r2SCAN+D3(BJ)-ATM+SOC gives Ba4TeSe3 (space group R-3m) a cell volume per atom of 38 Å³/atom. GGA-PBEsol gives AuHf4Rh (space group P4/mmm, No. 123) a product of resistivity and electron mean free path in the ab plane of 12.56 10⁻¹⁶ Ω m², a product of resistivity and electron mean free path along the c direction of 29.77 10⁻¹⁶ Ω m², a Poisson's ratio (Hill) of 0.323, a v_L (polycrystal) of 3.984 km s⁻¹, a transverse wave speed c_T in a polycrystalline solid of 2.038 km s⁻¹ and a Debye temperature from elastic constants of 254.7 K. GGA-PBEsol predicts that AgK2O2Rb (space group I4/mmm, No. 139) has a directionally averaged long-wavelength refractive index of 1.872. TM gives Fe5Pt (space group Cmmm, No. 65) (remark: doubtful: it includes the strain energy of another functional's geometry) a formation energy from the elements of -0.1 eV atom⁻¹. WC predicts that AlNbO4 (space group I41md) has an electron effective mass of 1.60 m_0. LDA (VWN) gives Zr3S2Se4 (space group P-3m1) a computed lowest direct band-gap energy E_dir of 0.662 eV. MACE-MPA-0 (machine-learned potential) gives MgO8Sb4 (space group P-1, No. 2) (in the MgBi4O8 lattice) a lowest q = 0 optical phonon frequency ν_opt (minus sign if imaginary) of -175.2 cm-1. SevenNet-l3i5 (machine-learned potential) gives Pb2GeSSe2 (space group Imm2) a cell volume per atom of 27 Å³/atom.